RhCuAl4 in P3m1; r2SCAN+D3(BJ); resistivity times mean free path, ρλ (along c): 9.643 10⁻¹⁶ Ω m²
HfZr2Al in P4/mmm; DFT (r2SCAN); resistivity times mean free path, ρλ (along c): 16.51 10⁻¹⁶ Ω m²
Ti3MoAl2 in P4/mmm, on the lattice of Ti3MoGa2; DFT-PBEsol (remark: doubtful); resistivity times mean free path, ρλ (along c): 28.08 10⁻¹⁶ Ω m²
Hf2PdPt3 in P4mm; DFT (r2SCAN); resistivity times mean free path, ρλ (along c): 16.08 10⁻¹⁶ Ω m²
V3Mo2Pd in P4/mmm; DFT (r2SCAN); resistivity times mean free path, ρλ (along c): 11.81 10⁻¹⁶ Ω m²
BaAgAl in P4/nmm, constrained to the BaAgSn lattice; DFT (r2SCAN); resistivity times mean free path, ρλ (along c): 41.01 10⁻¹⁶ Ω m²
Ti2Mo2GeSi in P4mm, constrained to the Ti2V2GeSi lattice; DFT (r2SCAN); resistivity times mean free path, ρλ (along c): 19.26 10⁻¹⁶ Ω m²
V in Im-3m, -1.5% uniaxial strain along [111]; DFT (r2SCAN); resistivity times mean free path, ρλ (along c): 3.555 10⁻¹⁶ Ω m²; energy relative to the unstrained cell: 0.699 meV/atom; uniaxial stress, positive in tension: -0.425 GPa
Hf2TaCN2 in I4mm; DFT-PBEsol; resistivity times mean free path, ρλ (along c): 22.16 10⁻¹⁶ Ω m²
AgAuSn4 in P4/mmm; DFT-PBEsol; resistivity times mean free path, ρλ (along c): 9.063 10⁻¹⁶ Ω m²
TaGaAs in P4/nmm; DFT (r2SCAN); resistivity times mean free path, ρλ (along c): 28.86 10⁻¹⁶ Ω m²
Hf2Ru in P4/mmm; DFT (r2SCAN); resistivity times mean free path, ρλ (along c): 21.82 10⁻¹⁶ Ω m²
Ru2NiAl3 in P4/mmm; DFT (r2SCAN); resistivity times mean free path, ρλ (along c): 17.16 10⁻¹⁶ Ω m²
AlB2-type vanadium diboride; DFT (r2SCAN); resistivity times mean free path, ρλ (along c): 6.152 10⁻¹⁶ Ω m²
LaRh2GaGe in I4mm; DFT (r2SCAN); resistivity times mean free path, ρλ (along c): 8.862 10⁻¹⁶ Ω m²
La2ZnO2 in I4/mmm; DFT (r2SCAN) (remark: doubtful); resistivity times mean free path, ρλ (along c): 69.18 10⁻¹⁶ Ω m²
ordered W1.5Mo0.5Ru in P4/mmm; DFT (r2SCAN); resistivity times mean free path, ρλ (along c): 7.817 10⁻¹⁶ Ω m²
Au2Sn3In in P-6m2; DFT (r2SCAN); resistivity times mean free path, ρλ (along c): 7.259 10⁻¹⁶ Ω m²
Sc3PdAg2 in P4/mmm; DFT (r2SCAN); resistivity times mean free path, ρλ (along c): 11.60 10⁻¹⁶ Ω m²
MoRhPt in I4mm; DFT (r2SCAN); resistivity times mean free path, ρλ (along c): 16.68 10⁻¹⁶ Ω m²
NbB2 (niobium diboride) in I4_1/amd; DFT (r2SCAN); resistivity times mean free path, ρλ (along c): 6.718 10⁻¹⁶ Ω m²
Mg3CuZn2 in P4/mmm; WC; resistivity times mean free path, ρλ (along c): 8.553 10⁻¹⁶ Ω m²
Rh2AlB2 in I4/mmm; DFT (r2SCAN); resistivity times mean free path, ρλ (along c): 31.51 10⁻¹⁶ Ω m²
Y5Mg in P-6m2, constrained to the Ca5Mg lattice; DFT-PBEsol; resistivity times mean free path, ρλ (along c): 25.96 10⁻¹⁶ Ω m²